Calculated properties

compound; symmetry; system; theory; remark; result
luzonite-type In0.25Ga0.75As; -; O substituting for As (O_As); HSE06; -; "transition level (1+/1-) above Ev 0.84 eV; transition level (1+/1-) below Ec 0.16 eV"
Bi2S6O21; P-1, #2; O vacancy (V_O), 2i Wyckoff site with reduced coordinates (0.23, 0.7, 0.03); r2SCAN with HSE06 band edges; further charges may be stable; "transition level (2+/0) above Ev 1.40 eV; transition level (2+/0) below Ec 4.55 eV"
Mg2P2Se6; R-3; As on Se's site; r2SCAN+rVV10 with HSE06 band edges; -; "donor level (1+/0) above Ev 0.42 eV; donor level (1+/0) below Ec 2.59 eV; acceptor level (0/1-) above Ev 1.20 eV; acceptor level (0/1-) below Ec 1.81 eV"
Sr2GaNbO6; I4/m, #87; W substituting for Nb (W_Nb); r2SCAN with HSE06 band edges; further charges may be stable; "donor level (1+/0) above Ev 4.05 eV; donor level (1+/0) below Ec 0.91 eV; acceptor level (0/1-) above Ev 4.46 eV; acceptor level (0/1-) below Ec 0.50 eV"
BaSn2O2(OH)2; P2_1/m, #11; H vacancy (V_H), at (0.7, 0.25, 0.78) on a 2e lattice site; r2SCAN+rVV10 with HSE06 band edges; further charges may be stable; "donor level (1+/0) above Ev 0.59 eV; donor level (1+/0) below Ec 2.06 eV; acceptor level (0/1-) above Ev 0.70 eV; acceptor level (0/1-) below Ec 1.95 eV"
YSc3O6; Ia-3, #206; N substituting for O (N_O); r2SCAN with HSE06 band edges; further charges may be stable; triple donor level (3+/2+) above Ev 0.50 eV
Cu4SiP8; I4_1/a, #88; H interstitial (H_i); DD-RSH-CAM; -; "transition level (1+/1-) above Ev 1.09 eV; transition level (1+/1-) below Ec 0.69 eV"
Mg3SeS2; Immm; interstitial Se; r2SCAN with HSE06 band edges; -; "double donor level (2+/1+) above Ev 0.10 eV; donor level (1+/0) above Ev 0.69 eV"
SrMgGe; Pnma, #62; Ge vacancy (V_Ge); HSE06; further charges may be stable; "double donor level (2+/1+) above Ev 0.14 eV; double donor level (2+/1+) below Ec 0.26 eV"
Ba2BN2F; Pnma, #62; F antisite on the N site (F_N), 4c (0.31, 0.25, 0.74); r2SCAN with HSE06 band edges; -; "transition level (2+/0) above Ev 0.95 eV; acceptor level (0/1-) below Ec 0.34 eV; double acceptor level (1-/2-) below Ec 0.01 eV"
tetragonal BTO; -; S substituting for O (S_O), site multiplicity 1, Wyckoff letter b, coordinates 0.5, 0.5, 0.04; r2SCAN with HSE06 band edges; By its imaginary polar vibration the perfect crystal would distort at 0 K, and these numbers are for the undistorted form; "triple donor level (3+/2+) above Ev 0.70 eV; triple donor level (3+/2+) below Ec 2.61 eV"
YAlF6; Fm-3m, #225; Ti substituting for Al (Ti_Al); r2SCAN with HSE06 band edges; -; "donor level (1+/0) above Ev 5.68 eV; donor level (1+/0) below Ec 3.88 eV; acceptor level (0/1-) above Ev 8.42 eV; acceptor level (0/1-) below Ec 1.14 eV"
Ag2CdSnSeS3; Cm; Ni on Sn's site; DD-RSH-CAM; -; "double acceptor level (1-/2-) above Ev 0.75 eV; double acceptor level (1-/2-) below Ec 0.74 eV"
HfSnO4; Cmmm, #65; Mn substituting for Hf (Mn_Hf); r2SCAN with HSE06 band edges; further charges may be stable; "acceptor level (0/1-) above Ev 2.76 eV; acceptor level (0/1-) below Ec 1.36 eV; double acceptor level (1-/2-) above Ev 3.43 eV; double acceptor level (1-/2-) below Ec 0.69 eV"
Cu3VTe3S; R3m, #160; Cu vacancy (Vac_Cu); HSE06; -; "acceptor level (0/1-) above Ev 0.06 eV; acceptor level (0/1-) below Ec 0.99 eV"
zinc-blende Ge0.5Si0.5; F-43m, #216; H interstitial (H_i); HSE06; -; "transition level (1+/1-) above Ev 0.51 eV; transition level (1+/1-) below Ec 0.59 eV"
thortveitite-type yttrium pyrosilicate; -; O self-interstitial (O_i); r2SCAN with HSE06 band edges; further charges may be stable; "transition level (2+/0) above Ev 1.55 eV; transition level (2+/0) below Ec 5.04 eV; transition level (0/2-) above Ev 2.68 eV; transition level (0/2-) below Ec 3.92 eV"
KTlO2; R-3m; interstitial O; HSE06; -; "double donor level (2+/1+) above Ev 0.12 eV; double donor level (2+/1+) below Ec 1.96 eV"
WO(P2O7); C2/m; interstitial Cu; r2SCAN+rVV10 with HSE06 band edges; further charges may be stable; "triple donor level (3+/2+) above Ev 0.33 eV; triple donor level (3+/2+) below Ec 3.26 eV"
Ba5SnTe6; C2/m, #12; Ba vacancy (V_Ba), Wyckoff position 2a (0, 0, 0); r2SCAN+rVV10 with HSE06 band edges; further charges may be stable; "transition level (4+/2+) above Ev 0.35 eV; transition level (4+/2+) below Ec 1.95 eV"
Ca2BiF; P2_1/c, #14; H interstitial (H_i); DD-RSH-CAM; -; "transition level (1+/1-) above Ev 0.59 eV; transition level (1+/1-) below Ec 1.16 eV"
ordered In0.125Ga0.875As; F-43m, #216; Sn substituting for In (Sn_In); r2SCAN with HSE06 band edges; further charges may be stable; donor level (1+/0) above Ev 1.05 eV
Sr3SbBO3; P6_3/mmc, #194; Li substituting for Sr (Li_Sr), 4f (1/3, 2/3, z) with z = 0.61; DD-RSH-CAM; further charges may be stable; "acceptor level (0/1-) above Ev 0.98 eV; acceptor level (0/1-) below Ec 2.53 eV"
MgTa2O6 (magnesium tantalate); Pbcn, #60; Ta antisite on the Mg site (Ta_Mg); r2SCAN with HSE06 band edges; further charges may be stable; "transition level (1+/2-) above Ev 5.13 eV; transition level (1+/2-) below Ec 0.63 eV"
Sr4Ta2O9; P63/m; W on Ta's site; r2SCAN with HSE06 band edges; -; "donor level (1+/0) above Ev 4.25 eV; donor level (1+/0) below Ec 1.64 eV; acceptor level (0/1-) above Ev 4.79 eV; acceptor level (0/1-) below Ec 1.10 eV; double acceptor level (1-/2-) above Ev 5.24 eV; double acceptor level (1-/2-) below Ec 0.65 eV"
chalcopyrite-ordered GaSb0.5As0.5; -; O substituting for Sb (O_Sb); DD-RSH-CAM; -; "transition level (1+/1-) above Ev 0.29 eV; transition level (1+/1-) below Ec 0.92 eV"
MgBe2S3; Cc, #9; Mg self-interstitial (Mg_i); r2SCAN with HSE06 band edges; further charges may be stable; "double donor level (2+/1+) above Ev 3.13 eV; double donor level (2+/1+) below Ec 0.98 eV; donor level (1+/0) above Ev 3.14 eV; donor level (1+/0) below Ec 0.97 eV"
CuNb3O8; P2_1/c, #14; H interstitial (H_i); HSE06; further charges may be stable; "donor level (1+/0) above Ev 1.29 eV; donor level (1+/0) below Ec 0.48 eV"
Rb2YScTe4; P2/m, #10; Mn substituting for Sc (Mn_Sc); r2SCAN+rVV10 with HSE06 band edges; -; "donor level (1+/0) above Ev 0.06 eV; donor level (1+/0) below Ec 1.70 eV"
α-aluminum oxide; -; defect pair of Cl substituting for O and Hf substituting for Al (Cl_O–Hf_Al); HSE06; "Cl_O–Hf_Al(0) is lower with its parts further apart; the host may rearrange around Cl_O–Hf_Al(-2)"; "transition level (0/2-) above Ev 7.27 eV; transition level (0/2-) below Ec 0.84 eV"
BaCa2(CO3)2F2; Cmcm; Ba vacancy; HSE06; further charges may be stable; "acceptor level (0/1-) above Ev 0.34 eV; acceptor level (0/1-) below Ec 6.44 eV"
CuInW2O8; C2/c, #15; Nb substituting for W (Nb_W); r2SCAN with HSE06 band edges; -; "acceptor level (0/1-) above Ev 0.09 eV; acceptor level (0/1-) below Ec 1.59 eV"